amorphous 4:1:1 indium-gallium-zinc oxide, O atom (bonded to 3 In and 1 Zn; 3.47 Å from the defect) at an O vacancy holding two H (charge +2; as one H on metal and a hydroxyl; the missing O was bonded to 3 In and 1 Ga; nearest metals In at 2.2 Å, In at 2.2 Å, In at 2.3 Å, Ga at 2.4 Å and In at 3.1 Å); LAK on r2SCAN geometries (remark: such values missed their lab check; a learned potential made the glass); ¹⁷O NMR quadrupolar coupling parameter C_Q 2.79 MHz
non-crystalline InGaZnO4 formed by cooling at 270 kelvin per picosecond, O atom (bonded to 2 In and 1 Ga; 2.65 Å from the defect) at interstitial H (charge -1; as a hydroxyl; nearest metals Zn at 2.4 Å, Ga at 2.4 Å, Ga at 2.5 Å, In at 2.7 Å and Zn at 2.7 Å); HSE06 on r2SCAN geometries (remark: such values missed their lab check; a learned potential made the glass; the structure isn't a minimum in HSE06; it may ionize in a larger cell; metals trap two of the electrons, and in HSE06 such forms are almost never as stable as charge +1); ¹⁷O NMR quadrupolar coupling parameter C_Q 4.10 MHz
amorphous 4:2:3 indium-gallium-zinc oxide, O atom (bonded to 2 In and 1 Ga; 2.53 Å from the defect) at an O vacancy holding one H (charge -1; as H on metal; the missing O was bonded to 1 In, 1 Ga and 1 Zn; nearest metals Zn at 1.8 Å, In at 1.8 Å, In at 2.8 Å, In at 2.9 Å and Ga at 3.1 Å); LAK on r2SCAN geometries (remark: such values missed their lab check; a learned potential made the glass; metals trap two of the electrons, and in HSE06 such forms are almost never as stable as charge +1); ¹⁷O NMR quadrupolar coupling parameter C_Q 4.46 MHz
amorphous In-Ga-Zn oxide (In:Ga:Zn = 1:1:2), O atom (bonded to 1 In and 3 Zn; 2.71 Å from the defect) at interstitial H (charge -1; as a hydroxyl; nearest metals Zn at 2.5 Å, Zn at 2.5 Å, Zn at 2.6 Å, Ga at 2.7 Å and In at 2.8 Å); LAK on r2SCAN geometries (remark: such values missed their lab check; a learned potential made the glass; metals trap two of the electrons, and in HSE06 such forms are almost never as stable as charge +1; includes a lasting rearrangement of the glass); ¹⁷O NMR quadrupolar coupling parameter C_Q 4.00 MHz
amorphous 2:1:1 indium-gallium-zinc oxide, O atom (bonded to 1 In, 1 Ga and 2 Zn at 1.88 to 2.40 Å), melt-quench model no. 3, without defects; r2SCAN meta-GGA (remark: such values missed their lab check; a learned potential made the glass); ¹⁷O NMR quadrupolar coupling parameter C_Q 3.85 MHz; quadrupole asymmetry parameter η 0.87
amorphous 1:3:6 indium-gallium-zinc oxide, O atom (bonded to 2 Ga and 1 Zn; 2.88 Å from the defect) at an O vacancy holding two H (charge +2; as one H on metal and a hydroxyl; the missing O was bonded to 1 In, 1 Ga and 1 Zn; nearest metals Ga at 2.1 Å, Zn at 2.5 Å, In at 2.7 Å, Zn at 3.3 Å and Ga at 3.5 Å); HSE06 on r2SCAN geometries (remark: such values missed their lab check; a learned potential made the glass); ¹⁷O NMR quadrupolar coupling parameter C_Q 5.31 MHz
amorphous In-Ga-Zn oxide (In:Ga:Zn = 1:4:1), O atom (bonded to 4 Ga; 3.52 Å from the defect) at an O vacancy holding two H (charge 0; as two H on metals; the missing O was bonded to 3 Ga; nearest metals Ga at 1.8 Å, Ga at 2.0 Å, Ga at 2.4 Å, Ga at 2.8 Å and Zn at 3.2 Å); r2SCAN meta-GGA (remark: such values missed their lab check; a learned potential made the glass); ¹⁷O NMR quadrupolar coupling parameter C_Q 3.30 MHz; quadrupole asymmetry parameter η 0.50
amorphous 3:1:1 indium-gallium-zinc oxide, O atom (bonded to 1 In and 2 Ga; 2.95 Å from the defect) at an O vacancy (charge 0; the missing O was bonded to 2 In, 1 Ga and 1 Zn; nearest metals In at 1.4 Å, Ga at 1.7 Å, Zn at 2.5 Å, In at 2.5 Å and In at 3.7 Å); r2SCAN meta-GGA (remark: such values missed their lab check; a learned potential made the glass); ¹⁷O NMR quadrupolar coupling parameter C_Q 5.20 MHz; quadrupole asymmetry parameter η 0.40
Ga2O3 with an amorphous structure, O atom (bonded to 3 Ga; 2.95 Å from the defect) at an O vacancy (charge 0; the missing O was bonded to 3 Ga; nearest metals Ga at 1.4 Å, Ga at 1.5 Å, Ga at 2.3 Å, Ga at 3.2 Å and Ga at 3.6 Å); LAK on r2SCAN geometries (remark: such values missed their lab check; a learned potential made the glass; the sign means little, as η is near 1); ¹⁷O NMR quadrupolar coupling parameter C_Q 5.42 MHz
amorphous In-Ga oxide (In:Ga = 1:1), O atom (bonded to 3 In at 2.07 to 2.28 Å), defect-free, quenched sample 2; LAK on r2SCAN geometries (remark: such values missed their lab check; a learned potential made the glass); ¹⁷O NMR quadrupolar coupling parameter C_Q 3.69 MHz
In-Zn-O in the amorphous phase (In:Zn at. ratio 1:1), O atom (bonded to 3 In and 1 Zn at 1.92 to 2.20 Å), melt-quench model no. 3, without defects; r2SCAN with semicore states (remark: such values missed their lab check; a learned potential made the glass); ¹⁷O NMR quadrupolar coupling parameter C_Q -1.16 MHz
amorphous In-Ga-Zn oxide (In:Ga:Zn = 1:1:4), O atom (bonded to 1 In and 3 Zn at 2.00 to 2.19 Å), defect-free, quenched sample 2; r2SCAN meta-GGA (remark: such values missed their lab check; a learned potential made the glass); ¹⁷O NMR quadrupolar coupling parameter C_Q 2.13 MHz; quadrupole asymmetry parameter η 0.75
In2O3 with an amorphous structure, O atom (bonded to 4 In; to 3 In without the defect; 3.56 Å from the defect) at interstitial H (charge -1; as a hydroxyl; nearest metals In at 2.7 Å, In at 2.9 Å, In at 2.9 Å, In at 3.0 Å and In at 3.2 Å); LAK on r2SCAN geometries (remark: such values missed their lab check; a learned potential made the glass; the structure isn't a minimum in HSE06; it may ionize in a larger cell; metals trap two of the electrons, and in HSE06 such forms are almost never as stable as charge +1; includes a lasting rearrangement of the glass); ¹⁷O NMR quadrupolar coupling parameter C_Q -1.91 MHz
Ga-Zn-O in the amorphous phase (Ga:Zn at. ratio 1:2), O atom (bonded to 2 Ga and 2 Zn; 2.80 Å from the defect) at interstitial H (charge +1; as a hydroxyl; nearest metals Zn at 2.3 Å, Ga at 2.4 Å, Ga at 2.8 Å, Zn at 3.0 Å and Zn at 3.1 Å); r2SCAN meta-GGA (remark: such values missed their lab check; a learned potential made the glass; includes a lasting rearrangement of the glass); ¹⁷O NMR quadrupolar coupling parameter C_Q -2.64 MHz; quadrupole asymmetry parameter η 0.73
amorphous In-Zn oxide (In:Zn = 5:1), O atom (bonded to 3 In and 1 Zn; 2.84 Å from the defect) at interstitial H (charge -1; as H on metal; nearest metals In at 1.9 Å, In at 2.3 Å, Zn at 2.6 Å, Zn at 2.9 Å and In at 3.2 Å); LAK on r2SCAN geometries (remark: such values missed their lab check; a learned potential made the glass; usually not the lowest form at this charge); ¹⁷O NMR quadrupolar coupling parameter C_Q -2.37 MHz
In-Ga-O in the amorphous phase (In:Ga at. ratio 1:5), O atom (bonded to 3 Ga; 3.98 Å from the defect) at interstitial H (charge -1; as a hydroxyl; nearest metals Ga at 2.4 Å, Ga at 2.7 Å, In at 2.7 Å, Ga at 2.9 Å and Ga at 3.6 Å); HSE06 on r2SCAN geometries (remark: such values missed their lab check; a learned potential made the glass; metals trap two of the electrons, and in HSE06 such forms are almost never as stable as charge +1; includes a lasting rearrangement of the glass); ¹⁷O NMR quadrupolar coupling parameter C_Q 5.00 MHz